compound  symmetry  case  theory  remark  result
the gas-phase dissociative electron attachment e⁻ + Ba(OH) → Ba + OH⁻  -  -  ωB97M-V//ωB97X-D3(BJ)  not checked against measurements  thermochemical onset at 0 K 2.69 eV
clean W(110)  -  surface W atom (bonded to 10 W, and to C of the adsorbate; level with the adsorbate-free surface's top heavy atom; one of 2 alike) beside reacted GaMe3 (split into CH3Ga (on W) and 2 × CH3 (on W)), adsorption density 0.88 nm⁻²  r2SCAN ΔSCF on r2SCAN+rVV10 geometries  its lab check passed, but had no case like this; other products may be lower  W 4f7/2 core-level binding energy relative to EF (calibrated against one experimental peak) 31.20 eV; XPS chemical shift of W 4f7/2 from the substrate component -0.19 eV; initial-state component of the W 4f7/2 binding energy shift with respect to the substrate line -0.09 eV; ΔBE_final(W 4f7/2) vs. substrate peak -0.10 eV
amorphous In-Ga-Zn oxide (In:Ga:Zn = 1:1:2)  -  O atom (bonded to 2 In and 1 Zn; 2.87 Å from the defect) at interstitial H (charge -1; as a hydroxyl; nearest metals Ga at 2.5 Å, In at 2.7 Å, Ga at 2.8 Å, In at 3.0 Å and Zn at 3.1 Å)  r2SCAN meta-GGA  such values missed their lab check; a learned potential made the glass; the structure isn't a minimum in HSE06; metals trap two of the electrons, and in HSE06 such forms are almost never as stable as charge +1; includes a lasting rearrangement of the glass  ¹⁷O quadrupole coupling constant (C_Q) 5.64 MHz; asymmetry ηQ of the quadrupole coupling tensor 0.21
amorphous HfO2 with 6.7 OH per 100 Å² of surface  -  reaction [C4H9S]* + Hf(OtBu)4 → OtBu* + [C4H9S]Hf(OtBu)3 (Hf(OtBu)4 = tetrakis(tert-butoxo)hafnium) at a full inhibitor layer of butanethiol (bound by BuSH + OH* → C4H9S* + H2O; 3.3 per nm²), in-plane cell area 1.19 nm²  HSE06-D3(BJ)//r2SCAN+rVV10  not checked against measurements; one patch of a glass that a learned potential made; the separated products may be too high  reaction energy between isolated reactants and isolated products 0.44 eV
WSi2  I4/mmm  randomly located oxygen interstitial defects (O_i), N_defects/N_sites = 3.2/100  DFT (PBEsol)  -  mass per unit volume 9.78 g/cc; volume change relative to the perfect crystal with the same number of lattice sites (uncertainty at least 0.5 percentage points) 2.4 %
gas-phase reaction V(NMe2)4 + H2O → V(NMe2)3(OH) + HNMe2  -  -  ωB97M(2)//PBE0-D3(BJ)  not checked against measurements  molar enthalpy of reaction, Δ_rH_m, at 298 K -22.6 kJ mol⁻¹
glassy InGaZnO4  -  Ga atom (bonded to 5 O; 3.17 Å from the defect) at interstitial H (charge -1; as a hydroxyl; nearest metals In at 2.4 Å, Zn at 2.5 Å, Ga at 2.6 Å, Zn at 2.9 Å and In at 3.0 Å)  HSE06 on r2SCAN geometries  such values missed their lab check; a learned potential made the glass; the structure isn't a minimum in HSE06; it may ionize in a larger cell; metals trap two of the electrons, and in HSE06 such forms are almost never as stable as charge +1  NQCC C_Q for Ga-71 -14.9 MHz
Si in place of one Ru atom 2.2 Å below the Ru/Si-terminated CsCl-type RuSi(110) surface  -  -  rev-vdW-DF2  this method missed its lab check on pure metals; metastable, as a structure with a displaced host atom lies lower  E_sub (Si replacing Ru, solid Si and Ru as references) 2.46 eV; impurity segregation energy, E(this site) − E(same site type 4.2 Å deep) -0.92 eV
aqueous [CoCl(H2O)5]²⁺  -  octahedral, singlet  ωB97M-V/SMD//B3LYP-D4 with no outer waters  -  Co–Cl Wiberg bond index 0.60; smallest Co–O(water) Wiberg bond index (WBI) 0.27; max. WBI(Co–OH2) 0.35
one Y adatom on free-standing monolayer 1H-MoS2 with a pore made by emptying the three S columns around one ring  -  -  HSE06+rVV10 on r2SCAN+rVV10 geometries  not checked against measurements; leaving the opening costs more  penetration barrier through the sheet from the landing site 2.92 eV
CuAl2  I4/mcm  interstitial F, most stable site, F next to 2 Al, F taken from F2 gas  r2SCAN+rVV10 on rescaled r2SCAN geometries  not checked against measurements  E_sol (no ZPE) -3.22 eV; dissolution energy with r2SCAN zero-point correction -3.19 eV
process H2O + SiH2Cl(SiH3) → HCl + SiH2(OH)(SiH3) in the aqueous phase  -  un-ionized molecules at 1 M in pure water, without explicit solvation  ωB97M-V/SMD//B3LYP-D4  checked against only a few measurements  ΔG_rxn at 25 °C 10.9 kJ mol⁻¹; electronic reaction energy 25.0 kJ mol⁻¹
gas-phase reaction Mo(NtBu)2(NMe2)2 → Mo(NtBu)2(NMe2) + NMe2  -  -  a collision-limit estimate on PBE0-D3(BJ)  not checked against measurements  log10 k∞ (s⁻¹), upper bound, 200 °C -13.1; log10 k∞ (s⁻¹), upper bound, 300 °C -7.3; log10 k∞ (s⁻¹), upper bound, 400 °C -3.2
Al2Sc  Fd-3m  randomly placed Sc atoms on Al sites, 5.9 per 100 lattice sites, or 9% of the Al sites  DFT (PBEsol)  -  mass per unit volume 3.07 g/cc; volume change relative to the perfect crystal with the same number of lattice sites (uncertainty at least 0.5 percentage points) 3.4 %
amorphous WO3 with 4.1 OH per nm² (a model of tungsten's native oxide)  -  bis(acetylacetonato)dioxomolybdenum adsorbed, 1.46 nm² cell, gas at 10 Pa  transition-state theory on r2SCAN+rVV10  not checked against measurements; one patch of a glass that a learned potential made  log₁₀ of the equilibrium fractional surface coverage of the undissociated molecule at 250 °C, reactions excluded -1.8
cyclo[CH2CH2CH2CHCH] adsorbed on Ru(10-11)  -  -  rev-vdW-DF2  this method missed its lab check on binding energies  ΔG_ads (harmonic approximation, 200 °C, 10 Pa) -0.50 eV; ΔG_ads (harmonic approximation, 300 °C, 10 Pa) -0.23 eV; ΔG_ads (harmonic approximation, 400 °C, 10 Pa) 0.05 eV
In-doped wurtzite GaN with In on 33.3% of cation sites  -  σ = 0, Ga32In16N48 SQS (one configuration), lowest path found for P reversal of 48 f.u., no constraint on the path  r2SCAN+rVV10  not checked against measurements  energy barrier for polarization reversal 112.9 meV per formula unit
substitutional Re on the Hf site in freestanding 1T-HfSe2 monolayer  -  -  r2SCAN+rVV10  -  q at EF = E_VBM + Eg/2 0.00 e
AlP  F-43m  extrinsic SF on (111), periodic images 51 Å apart  TASK on r2SCAN geometries  not checked against measurements  theoretical band gap of the unfaulted crystal 2.480 eV
zinc blende GaN co-doped with 4.17% Zn and 2.08% Nb on the cation sites  -  0 GPa, Ga45Zn2NbN48 quasirandom supercell, single configuration  HSE06 on r2SCAN+rVV10 geometries  not checked against measurements  energy difference from the wurtzite phase, E − E_wurtzite 28.7 meV per formula unit
gas-phase silylation Ir(acac)(CO)2 + SiH2Cl2 → Ir(SiHCl2)(CO)2 + Hacac  -  Hacac: acetylacetone (enol), acac: acetylacetonate  transition-state theory with Eckart tunneling on ωB97M-V//ωB97X-D3(BJ)  not checked against measurements  log10(k∞/cm³ molecule⁻¹ s⁻¹) at 100 °C -26.5; log10(k∞/cm³ molecule⁻¹ s⁻¹) at 200 °C -24.0; log10(k∞/cm³ molecule⁻¹ s⁻¹) at 300 °C -22.2; log10(k∞/cm³ molecule⁻¹ s⁻¹) at 400 °C -21.0
reaction Ti(CH3CH(CH3)OH)(CH3CH(CH3)O)3(NH)* → Ti(CH3CH(CH3)O)3(NH)* + CH3CH(CH3)OH* on N/Ti-terminated TiN(100)  -  -  harmonic transition-state theory on r2SCAN+rVV10//rev-vdW-DF2  the same calculation in rev-vdW-DF2 missed its lab check on barriers  log10 of the rate constant of the forward reaction in s⁻¹ at 200 °C 8.2; log10 of the rate constant of the forward reaction in s⁻¹ at 300 °C 9.1; log10 of the rate constant of the forward reaction in s⁻¹ at 400 °C 9.7; log10 of the backward rate constant in site⁻¹ s⁻¹ at 300 °C and unit coverages 7.1
cyclo[C(CC)CCHCHCH]* → CCHCHCHCCC* on the Al/Co-terminated (110) surface of CoAl  -  -  rev-vdW-DF2  -  carbon–carbon distance in the transition structure (bond being broken) 2.18 Å; modulus of the imaginary harmonic frequency of the transition structure on a rigid slab 294 cm-1; net Bader charge of the adsorbate at the transition state -1.98 e; ZPE difference between transition state and initial state -0.07 eV
H at the Σ5 (210)[001] symmetric tilt grain boundary in fcc Cu  -  interstitial, 3.5 solute atoms per nm²  PBEsol + Landauer transport  the same calculation in r2SCAN missed its lab check on pure metals' clean boundaries  ΔγGB (specific resistance change from the clean GB) 0.071 fΩ m²; Sharvin-corrected specific resistance 0.211 fΩ m²; mean electron reflection probability 19.6 %; specific Landauer conductance (per unit area) 0.9318 ×10¹⁵ S/m²